{"compound": "zircon-type ZrSiO4", "system": "Hf_Si", "method": "DD-RSH-CAM", "remark": "this charge state isn't settled", "d_NN(Hf–O) at q = +3 [Å]": 1.91, "off-center displacement of Hf (charge state +3) [Å]": 1.47, "d_NN(Hf–O) at q = 0 [Å]": 1.89, "off-center displacement of Hf (charge state 0) [Å]": 0.00}